Simulation summary

| crystal | symmetry | case | method | remark | defect formation energy [eV] |
|---|---|---|---|---|---|
| Pt3Cu2Al10 | #12 | neutral Cu-site vacancy, 45 atoms per supercell, pure elements as reference | HSE06 | doubtful: it includes the strain energy of another functional's geometry | 1.37 |
| Pt9Zn2In | P4/mmm | neutral Pt vacancy (site 1 of 4), 24-atom cell, from the pure elements | HSE06 | doubtful: it includes the strain energy of another functional's geometry | 1.43 |
| ordered WS0.5Se1.5 | #44 | neutral Se-site vacancy (site 3 of 3), 24 atoms per supercell, pure elements as reference | r2SCAN | doubtful: it includes the strain energy of another functional's geometry | 2.89 |
| Ge2SbS3 | P-1 | neutral Sb vacancy, 36-atom cell, from the pure elements | PET-OMat-S (machine-learned potential) | doubtful: it includes the strain energy of another functional's geometry | -0.22 |
| ordered Sn0.5Ge0.5Se | #8 | neutral Se self-interstitial, 48 atoms per supercell, pure elements as reference | SevenNet-l3i5 (machine-learned potential) | - | 0.98 |
| GaAl5As6 | P2 | neutral As vacancy (next to 3 Al and 1 Ga), 24-atom cell, from the pure elements | r2SCAN | - | 4.32 |
| ZrI2 | - | neutral I-site vacancy (site 1 of 2) in a sheet, 36-site supercell, μ_I at the I-rich limit | HSE06 | doubtful: it includes the strain energy of another functional's geometry | 3.14 |
| Zn6S5Se | #5 | neutral Se self-interstitial, 36 atoms per supercell, pure elements as reference | LDA | doubtful: it includes the strain energy of another functional's geometry | 2.03 |
| Zr4InSiC2 | #187 | neutral Zr-on-In antisite, 32 atoms per supercell, pure elements as reference | HSE06 | doubtful: it includes the strain energy of another functional's geometry | 1.56 |
| Ba3FeBi2O9 | #164 | neutral O-site vacancy (next to 1 Fe), 30 atoms per supercell, pure elements as reference | MS0 | doubtful: it includes the strain energy of another functional's geometry | 1.62 |
| Rb2SeF4Br2 | #139 | neutral Br-site vacancy, 36 atoms per supercell, pure elements as reference | SevenNet-l3i5 (machine-learned potential) | - | 0.80 |
| HfZr2NbN4 | I-4m2 | neutral Hf-on-Nb antisite, 32-atom cell, from the pure elements | PET-MAD-S 1.6 (machine-learned potential) | - | -1.77 |
| TiFe3Al2 | #123 | neutral Al-on-Ti antisite, 24 atoms per supercell, pure elements as reference | HSE06 | doubtful: it includes the strain energy of another functional's geometry | 0.39 |
| Mg2Pd4AuBi | #166 | neutral Mg-on-Bi antisite, 32 atoms per supercell, pure elements as reference | r2SCAN | - | -1.00 |
| La5Ag2In | #140 | neutral La self-interstitial, 32 atoms per supercell, pure elements as reference | HSE06 | doubtful: it includes the strain energy of another functional's geometry | 1.35 |
| Ba2CaBiO6 | #148 | neutral Ba-site vacancy, 30 atoms per supercell, pure elements as reference | WC | doubtful: it includes the strain energy of another functional's geometry | 10.11 |
| ScInS3 | - | neutral S-site vacancy (next to 1 In and 2 Sc) in a sheet, 20 atoms per supercell, pure elements as reference | HSE06 | - | 2.06 |
| AsP3 | #146 | neutral As-site vacancy, 36-site supercell, μ_P at the P-rich limit | PBEsol | - | 2.10 |
| Lu2Te3 | #70 | neutral Lu-site vacancy (site 2 of 2), 40-site supercell, μ_Te at the Te-rich limit | PBEsol | doubtful | 1.83 |
| SnGeSb4Te8 | Pm | neutral Te-on-Sb antisite (site 2 of 4), 28-atom cell, from the pure elements | rVV10 | - | 0.83 |
| ZrFe6P4 | #187 | neutral Fe-site vacancy (4-fold site), 33 atoms per supercell, pure elements as reference | LDA | doubtful: it includes the strain energy of another functional's geometry | 1.68 |
| Ag2Zn3Al2 | #12 | neutral interstitial B atom, 28 atoms per supercell, pure elements as reference | LDA | doubtful: it includes the strain energy of another functional's geometry | 1.39 |
| Ag2CuSnSe4 | I-42m | neutral Cu-on-Ag antisite, 32-atom cell, from the pure elements | HSE06 | doubtful: it includes the strain energy of another functional's geometry | -0.27 |
| V15Pt | Pm-3m | neutral V vacancy (site 1 of 4), 32-atom cell, V-rich | PBEsol | - | 2.94 |